formula, space group, method, lowest optical phonon at the zone centre (negative if imaginary) [cm⁻¹]
ordered Ba0.5Sr0.5WO4, I-4m2, SevenNet-l3i5 (machine-learned potential), 54.42
AuNi3Sn3, Cm, PET-OMat-S (machine-learned potential), 67.91
MgNi5P2, Immm, DFT (PBEsol), 106.9
Ba2Cu3O5, Cmmm, MACE-MPA-0 (machine-learned potential), 55.21
Sc4RhPd2Au, R-3m, PET-OMAD-S (machine-learned potential), 53.58
La3IrPt2, C2/m, PET-MAD-S 1.6 (machine-learned potential), 48.06
Sn5S6, C2/m, MACE-MPA-0 (machine-learned potential), 29.69
Ag3GaAl2, Pmmn, DFT (PBEsol), 58.73